Calculations on Pd2In3 (P-3m1, trigonal) (structure optimized with r2SCAN) with HSE06 hybrid DFT yield a ballistic conductance per area (across the (0001) plane) of 0.432 ×10¹⁵ S/m², a ballistic conductance per area (across the (10-10) plane) of 0.549 ×10¹⁵ S/m², a ballistic conductance per area (across the (11-20) plane) of 0.534 ×10¹⁵ S/m² and a ballistic conductance per area (across the (10-11) plane) of 0.526 ×10¹⁵ S/m².
Calculations on a C atom (in C7H11HfO2; bonded to H, 2 C and Hf; one of 4 alike) of the adsorbed product of the step O-Hf(MeCp)2(OMe)* + H2O → O-Hf(MeCp)(OH)(OMe)* + MeCpH (earlier: Hf(MeCp)2Me(OMe) binds at O-H and loses Me as CH4) on (101) surface of α-cristobalite SiO2 with a single-silanol density of 4.9 nm⁻² (θ = 0.61 nm⁻²) with r2SCAN ΔSCF on r2SCAN+rVV10 geometries (remark: its lab check passed, but had no case like this; the product may have lower forms) yield a core-level C 1s binding energy (from the vacuum level of the adsorbate-free surface, calibrated to one measured line) of 290.39 eV.
Calculations on complex of one oxygen vacancy and 2 hydrogen atoms near the a-HfO2/a-InGa3Zn2O8 interface (in the amorphous HfO2, 0.1 Å away from interface 2) with HSE06 hybrid DFT (remark: one site in one model; the defect moves or rebonds away from this site; a lower structure may be missing; the passivant doesn't stay bonded at the defect; includes a wider rearrangement of the stack; not checked against measurements) yield a binding energy (positive if bound) relative to 2 free H atoms (Fermi level at the VBM of amorphous InGa3Zn2O8) of 9.99 eV, a binding energy (positive if bound) relative to 2 free H atoms (Fermi level at mid-gap of amorphous InGa3Zn2O8) of 7.13 eV and a binding energy (positive if bound) relative to 2 free H atoms (Fermi level at the CBM of amorphous InGa3Zn2O8) of 4.27 eV.
With r2SCAN+rVV10 on rescaled PBEsol geometries, we obtain for the A-type step on the (111) surface of rhodium (Rh) (Fm-3m, cubic) (one atomic layer in height, derived from (223) without reconstruction, steps separated by terraces of width 10.8 Å) (remark: this method missed its lab check; run without spin, though a magnetic state lies lower) a step formation energy per period of 559 meV and a step formation energy per length of 208.5 meV/Å.
Calculations on the reaction RuBr(CO)3(g) → Ru(CO)3(g) + Br(g) with ωB97M-V//ωB97X-D3(BJ) (remark: not checked against measurements) yield a bond dissociation energy at 0 K of 3.11 eV.
Calculations on a pair made of oxygen-site nitrogen and a vacancy on the zinc sublattice in wurtzite zinc oxide (P6_3mc, hexagonal) (charge 0, spin 1/2, about C1 symmetry, nucleus: Zn with 3 O at 1.96 to 1.99 Å and 1 N at 1.99 Å, 1.99 Å from the atom with the most spin) with PBEsol on HSE06 geometries (remark: this charge is never the stable one; the sign means little, as η is near 1) yield a quadrupole coupling eQVzz/h of ⁶⁷Zn of 16.6 MHz.
With transition-state theory on r2SCAN+rVV10, we obtain for the reaction C11H19O2* + H2 → Hthd + H* at a full inhibitor layer of 2,2,6,6-tetramethyl-3,5-heptanedione (enol) (bound by Hthd + NH2* → C11H19O2* + NH3; 1.7 per nm²) on non-crystalline Si3N4 with 4.3 surface NH2 and 4.3 surface NH per square nanometer (1.16 nm² slab cell, gas phase at 10 Pa) (remark: this method missed its lab check on layers' densities and losses; its edge-sharing tetrahedra may be unusually reactive; one patch of a glass that a learned potential made; the slab has a lower form) a Arrhenius activation energy of desorption of the gaseous product (250 °C) of 0.68 eV, a log10 of the prefactor of desorption of the gaseous product in s⁻¹ (250 °C) of 18.3 and a log10 of the rate constant of desorption of the gaseous product in s⁻¹ (250 °C) of 11.7.
Calculations on oxygen-site selenium in anatase titanium dioxide with r2SCAN meta-GGA yield a distance from the Se atom to its nearest neighbour, O (charge +6) of 1.71 Å, a displacement of the Se atom from the lattice site (charge +6) of 1.89 Å, a distance from the Se atom to its nearest neighbour, O (charge +2) of 1.91 Å, a displacement of the Se atom from the lattice site (charge +2) of 1.09 Å, a distance from the Se atom to its nearest neighbour, Ti (charge 0) of 2.35 Å and a displacement of the Se atom from the lattice site (charge 0) of 0.83 Å.
With CCSD(T)//ωB97X-D3(BJ), we obtain for the gas-phase dissociative electron attachment e⁻ + ZnMe(nPr) → Zn(nPr)⁻ + CH3 (remark: not checked against measurements) a thermochemical threshold energy at 0 K of 2.29 eV.
Calculations on nitrogen at an interstitial site in monoclinic zirconia (charge +2, spin 1/2, about C1 symmetry, nucleus: O with 1 N at 1.35 Å and 3 Zr at 2.24 to 2.46 Å, 1.35 Å from the atom with the most spin) with DD-PBE0 on HSE06 geometries yield an isotropic ¹⁷O hyperfine coupling a of -15.6 MHz, an axial ¹⁷O hyperfine coupling b (A∥ = a + 2b) of -26.8 MHz, a quadrupole coupling eQVzz/h of ¹⁷O of -11.4 MHz and a net spin on the atom (in its Voronoi cell) of 0.142 electrons.
Calculations on adsorbed (CH3)3CNH2 on Mo(110) with optB88-vdW//rev-vdW-DF2 (remark: the same calculation in rev-vdW-DF2 missed its lab check on binding energies) yield a harmonic free energy of adsorption at 10 Pa (200 °C) of -0.12 eV, a harmonic free energy of adsorption at 10 Pa (300 °C) of 0.13 eV and a harmonic free energy of adsorption at 10 Pa (400 °C) of 0.39 eV.
Calculations on Ru(hfac)(CO)2 adsorbed on Ru(0001) (hfac: hexafluoroacetylacetonate) with rev-vdW-DF2 yield a shortest bond from adsorbate Ru to surface Ru of 2.45 Å, a shortest bond from adsorbate C to surface Ru of 2.10 Å, a shortest bond from adsorbate O to surface Ru of 2.33 Å, a Ru-C bond length within the adsorbate of 1.99 Å, a longest C-O bond length within the adsorbate of 1.38 Å and a Ru-O bond length within the adsorbate of 2.15 Å.